Simulation summary

Crystal  Case  Functional  Remark  Vertical transition level relative to the valence band maximum of Si₀.₂₅Ge₀.₇₅, q = 0 → -1 [eV]  Franck-Condon relaxation energy in charge state -1 after the vertical transition from 0 [eV]  Vertical transition level relative to the valence band maximum of Si₀.₂₅Ge₀.₇₅, q = -1 → 0 [eV]  Franck-Condon relaxation energy in charge state 0 after the vertical transition from -1 [eV]  1D configuration coordinate offset ΔQ, charge states 0/-1 [amu^½ Å]
Ge vacancy near the interface between SiO₂ and relaxed Si₀.₂₅Ge₀.₇₅(001)  Si₀.₂₅Ge₀.₇₅ side of interface 2, d = 2.1 Å, NN = 2 Ge + 2 Si  DFT-HSE06  one site in one model; the carrier is trapped on other atoms nearby; not converged with the cell's size; this method missed its lab check  0.28  0.14  0.04  0.11  2.6